Calculated properties

HSE06 run on orthorhombic Ru2PtAl3 (Cmmm), at 1.5 GPa finished: volume = 13.3 Å³/atom